{"formula": "calcium palladium silicide Ca₂Pd₆Si", "sg": "R-3m", "case": "(0001) slab, 15.1-Å-thick slab", "xc": "HSE06", "computed band-gap energy [eV]": 0.00}
{"formula": "Ta₂Co intermetallic", "sg": "I4/mcm", "case": "(100) slab, 12.1-Å-thick slab", "xc": "HSE06", "computed band-gap energy [eV]": 0.00, "observed": "bulk Ta2Co (C16, I4/mcm): band gap = 0 eV (a metal, no gap)"}
{"formula": "ordered Ba₀.₅Ca₀.₅Te", "sg": "P4/mmm", "xc": "B3PW91", "computed band-gap energy [eV]": 2.72}
{"formula": "MgTi3O6", "sg": "R-3", "case": "(11-20) surface, 7.7 Å film", "xc": "HSE06", "computed band-gap energy [eV]": 1.01}
{"formula": "ordered MgS₀.₂Se₀.₈", "sg": "Immm", "case": "(010) slab, 8.1-Å-thick slab", "xc": "r2SCAN", "computed band-gap energy [eV]": 2.51}
{"formula": "MgLiCuSiSTe₃", "sg": "P1", "xc": "LDA", "computed band-gap energy [eV]": 1.13}
{"formula": "Rh₅Ni intermetallic", "sg": "P4/mmm", "case": "(110) slab, 5.7-Å-thick slab", "xc": "BEEF-vdW", "computed band-gap energy [eV]": 0.00}
{"formula": "Ti₄NbRu₅ intermetallic", "sg": "P4/mmm", "xc": "v2-sregTM", "computed band-gap energy [eV]": 0.00}
{"formula": "zirconium tungsten silicide ZrWSi", "case": "thin film exposing the (001) face, thickness: approx. 8 Å, indexing: ordered cell, substitution: Ta for outermost Zr", "xc": "PBEsol", "computed band-gap energy [eV]": 0.00}
{"formula": "Y3Sc7", "sg": "C2/m", "case": "(110) surface, 9.0 Å film", "xc": "HISS", "computed band-gap energy [eV]": 0.00}
{"formula": "Na2MgSnSe4", "sg": "I-4", "case": "(100) surface, 10.3 Å film", "xc": "mTASK", "computed band-gap energy [eV]": 2.80}
{"formula": "GaAl2Te3", "sg": "C2/m", "xc": "HSE06+D3(BJ)", "computed band-gap energy [eV]": 1.99}
{"formula": "BaSiO₃", "sg": "P2₁2₁2₁", "case": "(001) slab, 6.2-Å-thick slab", "xc": "HSE06", "computed band-gap energy [eV]": 5.13}
{"formula": "La2PdO2", "sg": "I4/mmm", "xc": "LDA", "computed band-gap energy [eV]": 0.44}
{"formula": "Pd4BiAs3", "sg": "Imm2", "case": "(010) surface, 6.0 Å film", "xc": "HSE12s", "computed band-gap energy [eV]": 0.00}
{"formula": "Ba2Pt2InSnGe4", "sg": "P4mm", "xc": "BEEF-vdW", "computed band-gap energy [eV]": 0.00}
{"formula": "Co₃Pt₂Al intermetallic", "sg": "P4/mmm", "case": "(101) slab, 10.4-Å-thick slab", "xc": "HSE06", "computed band-gap energy [eV]": 0.00}
{"formula": "NbWMo₂ intermetallic", "sg": "F-43m", "case": "(110) slab, 4.5-Å-thick slab", "xc": "HISS", "computed band-gap energy [eV]": 0.00}
{"formula": "Hf2CoSi2", "sg": "C2/m", "case": "(010) surface, 7.7 Å film", "xc": "r2SCAN", "computed band-gap energy [eV]": 0.00}
{"formula": "Li5Cu", "sg": "Amm2", "xc": "PBEsol", "computed band-gap energy [eV]": 0.00}
{"formula": "TiCoNiZn intermetallic", "sg": "F-43m", "case": "(110) slab, 8.1-Å-thick slab", "xc": "HSE06", "computed band-gap energy [eV]": 0.00}
{"formula": "Mo₂Re₂S₅Te₂Se", "sg": "Pm", "xc": "vdW-DF2", "computed band-gap energy [eV]": 0.00}
{"formula": "Ca2Mg4Zn", "case": "(0001) film, about 15 Å thick (on the ordered crystal's own axes), with Ag for the outermost Mg", "xc": "LDA", "computed band-gap energy [eV]": 0.00}
{"formula": "Pb5MgSe3S3", "sg": "P4/mmm", "xc": "HSE06", "computed band-gap energy [eV]": 0.84}